| compound | symmetry | system | method | result |
|---|---|---|---|---|
| cubic ruthenium aluminide (RuAl) | #221 | step running parallel to [011] on Al-terminated (100) terraces, one-layer steps separated by 6.3 Å terraces on vicinal (3 -1 1), unreconstructed and stoichiometric, minimum-energy edge termination in PBEsol with chemical potentials halfway between their limits, edge atom with fewest neighbors is Al with 6 | PBEsol | lowering of the step energy by relaxation (per period) -186 meV; number of missing neighbours per period (within 3.09 Å, beyond the terraces') 6; step period 4.21 Å; step height 2.98 Å |
| cobalt disilicide (CoSi$_{2}$) | - | densely packed, square-faceted A step on the (111) facet, fluorite structure, unreconstructed, full Si-Co-Si trilayer termination, stoichiometric single-layer step on vicinal (335), terrace width 11.9 Å, second most stable edge in PBEsol at midpoint chemical potentials, lowest-coordinated edge atom 5-fold Si | PBEsol | lowering of the step energy by relaxation (per period) 72 meV; number of missing neighbours per period (within 2.76 Å, beyond the terraces') 2.67; step period 3.76 Å; step height 3.07 Å |
| hexagonal ruthenium (Ru) | #194 | step edge parallel to [-12-10] between (10-10) terraces, one-layer step derived from non-reconstructed vicinal (40-41), 16.9 Å terraces capped by a narrowly spaced plane pair, second most energetically favorable edge termination at the PBEsol level, its lowest-coordination site being Ru with 6 nearest neighbors | PBEsol | lowering of the step energy by relaxation (per period) 296 meV; number of missing neighbours per period (within 3.15 Å, beyond the terraces') 3; step period 2.69 Å; step height 2.33 Å |
| cubic iridium (Ir) | #225 | step edge parallel to [011] between (100) terraces, obtained from the unreconstructed stepped (7 -1 1) surface with single-layer steps and 9.5 Å terraces | PBEsol | lowering of the step energy by relaxation (per period) 94 meV; number of missing neighbours per period (within 3.25 Å, beyond the terraces') 1; step period 2.71 Å; step height 1.92 Å |
| WSi2 | - | step along [001] on the (110) surface, C11b structure, unreconstructed, one layer high, from the vicinal (210) surface with terraces 6.8 Å wide | PBEsol | lowering of the step energy by relaxation (per period) 127 meV; number of missing neighbours per period (within 3.13 Å, beyond the terraces') 6; step period 7.82 Å; step height 2.27 Å |